First-principles data

30° Shockley partial dislocation with an Si interstitial in Si (Fd-3m, cubic) (Burgers vector 1/6⟨112⟩, line along ⟨110⟩, glide plane (111), core structure: glide set, with its core atoms paired along the line, one defect per 15.4 Å of line) was studied in HSE06 on r2SCAN geometries (remark: not checked against measurements), where its equilibrium charge state q at the dislocation core for E_F = E_VBM + E_g/2 equals 0.00 e, its lowest-formation-energy charge state in the bulk crystal, E_F at midgap equals 2 e, its charge transition level ε(+1/0) at the dislocation core, relative to the bulk VBM equals 0.28 eV, its charge transition level ε(+2/+1) in the bulk, relative to the VBM equals 0.70 eV, its charge transition level ε(+1/0) in the bulk, relative to the VBM equals 0.76 eV and its charge transition level ε(0/-1) in the bulk, relative to the VBM equals 0.96 eV.
Silicon on the gallium sublattice at the As-core 90° Shockley partial dislocation in GaAs (F-43m, cubic) (Burgers vector 1/6⟨112⟩, line along ⟨110⟩, glide plane (111), core structure: glide set, with the double-period reconstruction, one defect per 16.0 Å of line) was studied in HSE06 on r2SCAN geometries (remark: not checked against measurements), where its equilibrium charge state q at the dislocation core for E_F = E_VBM + E_g/2 equals 1 e and its lowest-formation-energy charge state in the bulk crystal, E_F at midgap equals 1 e.
P_Si at the Si core of the basal-plane 90° Shockley partial dislocation in SiC (P6_3mc, hexagonal) (4H polytype, Burgers vector 1/3⟨1-100⟩, line along ⟨11-20⟩, glide plane (0001), core structure: glide set, with the double-period reconstruction, one defect per 12.3 Å of line) was studied in HSE06 on r2SCAN geometries (remark: not checked against measurements), where its equilibrium charge state q at the dislocation core for E_F = E_VBM + E_g/2 equals 1 e, its lowest-formation-energy charge state in the bulk crystal, E_F at midgap equals 1 e and its charge transition level ε(+1/0) at the dislocation core, relative to the bulk VBM equals 2.79 eV.
Within r2SCAN+rVV10 on r2SCAN geometries, interstitial K in amorphous WO3 (E_F = E_g/2 above the VBM) (remark: not checked against measurements; a learned potential made the glass) is found to have a charge state with the lowest formation energy of 1 e.